Calculated properties

r2SCAN+rVV10 run on CrSnS3 (space group P21/m) finished: average Bader charge of Cr = 1.37 e, average Bader charge of Sn = 1.36 e, average Bader charge of S = -0.91 e
r²SCAN run on Ba2ZrTaO6 (space group Fm-3m) finished: formation energy = -3.37 eV atom⁻¹
r²SCAN run on Ca₂Al₃O₅(OH)₃ (space group Cmce) finished: effective hole mass parallel to a = 6.5 mₑ, effective hole mass parallel to b = 7.2 mₑ, hole mass parallel to the c-axis = 13 mₑ
r²SCAN run on La4GaSn3 (space group Pmm2) finished: bulk modulus B0 = 58 GPa
r²SCAN run on Sc₂MgAu₄Sn (space group R3̄m) finished: lightness (L*) = 80, colour parameter a* = 3, yellowness (b*) = 5, CIELAB chroma C* = 6
r²SCAN run on CaAg₃F₆ (space group Cmmm) finished: energy above hull (E_hull) = 62 meV/atom, atomization energy per atom = 3.68 eV atom⁻¹, ρ = 5.03 g cm⁻³
r²SCAN run on Ca₄PtN (space group C2/c) finished: elastic tensor component C44 = 21.4 GPa, elastic tensor component C55 = 35.1 GPa, elastic tensor component C66 = 19.2 GPa, elastic tensor component C15 = 3.1 GPa, elastic tensor component C25 = 5.1 GPa, elastic tensor component C35 = -5.4 GPa
r²SCAN run on YAuP₂ (space group P4/nmm) finished: lightness (L*) = 74, colour parameter a* = 2, yellowness (b*) = 4, CIELAB chroma C* = 5
r²SCAN run on AgIn(BF₄)₂ (space group P3̄) finished: average Bader charge of Ag = 0.86 e, average Bader charge of In = 0.98 e, average Bader charge of B = 2.52 e, average Bader charge of F = -0.86 e
r2SCAN+U run on Hg₂NpBr₄ (space group P1̄) finished: magnitude of the Np spin magnetic moment with spin-orbit coupling = 3.66 μ_B, spin contribution to the total magnetic moment with SOC = 3.88 μB per formula unit
r²SCAN run on InZr₄S₈ (space group F4̄3m) finished: In 5s partial density of states at the Fermi level per eV per In atom = 0.14, In 5p partial density of states at the Fermi level per eV per In atom = 0.037, Zr 4d partial density of states at the Fermi level per eV per Zr atom = 0.69, S 3p partial density of states at the Fermi level per eV per S atom = 0.073
r²SCAN run on Sc₄RhAu₃ (space group Pmmm) finished: principal component of the electric field gradient at the rhodium site = 2.46 ×10²¹ V/m², (Vxx − Vyy)/Vzz at the Rh site = 0.61
r²SCAN run on TlAgF₅ (space group Immm) finished: NN Ag–F separation = 2.01 Å, NN Tl–F separation = 2.11 Å
r²SCAN run on Sc₃GaCN (space group P3̄m1) finished: average Bader charge of Sc = 1.69 e, average Bader charge of Ga = -1.10 e, average Bader charge of C = -2.03 e, average Bader charge of N = -1.94 e
r²SCAN run on SrHf₁₅O₃₁ (space group P1) finished: density of states effective mass for electrons = 3.5 mₑ, effective conduction band density of states (300 K) = 1.7e+20 per cm³, energy of the next conduction band above the lowest one = 0.92 eV, valence-band hole effective mass = 8.0 mₑ, hole DOS effective mass = 7.7 mₑ, hole effective density of states (Nv) at 300 K = 5.4e+20 per cm³
r2SCAN+U run on Cu₃Cr₄(PO₄)₆ (space group P1̄) finished: computed band gap = 1.46 eV
r²SCAN run on Y5Si2B8 (space group P4/mbm) finished: spectral reflectance R(λ) at 450 nm = 39 %, spectral reflectance R(λ) at 550 nm = 43 %, spectral reflectance R(λ) at 633 nm = 45 %, spectral reflectance R(λ) at 650 nm = 44 %
HSE run on Li₂CaPaF₈ (space group I4̄) finished: computed direct band gap = 3.36 eV
r²SCAN run on TiFe₄Pd (space group F4̄3m) finished: optical absorption per unit volume of a small spherical particle in water between 400 and 700 nm = 14 μm²/μm³, optical absorption per unit volume of a small spherical particle in water between 700 and 1350 nm = 3.4 μm²/μm³
r²SCAN run on Pd₂Pt₂Cu₅ (space group P1̄) finished: modulus of rigidity = 54.0 GPa, modulus of elasticity = 148 GPa, negative ratio of transverse to axial strain = 0.37, ρ = 12.8 g cm⁻³, hydrostatic bulk modulus = 189 GPa, universal elastic anisotropy index = 1.7
r²SCAN run on BaCaAuSi3 (space group Fmmm) finished: intraband plasma frequency = 1.62 eV, root-mean-square Fermi velocity = 3.60 ×10⁵ m/s, ρ0λ product = 73.7 ×10⁻¹⁶ Ω m², minimum unscreened plasma frequency = 1.10 eV, Drude plasma energy (maximum over directions) = 2.23 eV, best-axis ρλ = 39.9 ×10⁻¹⁶ Ω m²
r²SCAN run on Y₂Cu₃Zn₅ (space group P4̄m2) finished: V/N = 16.9 Å^3/atom
r2SCAN+U run on Ni2SiO4 (space group Fd-3m) finished: occupation n_3d per Ni atom = 8.2, occupied Ni 3d band center relative to the valence band maximum = -2.77 eV, occupation n_3p per Si atom = 0.9, occupied Si 3p band center relative to the valence band maximum = -5.17 eV, occupation n_2p per O atom = 5.2, occupied O 2p band center relative to the valence band maximum = -3.61 eV
r²SCAN run on MnSc2Se4 (space group Fd-3m) finished: average manganese spin moment with its induced spin polarisation included = 5 μ_B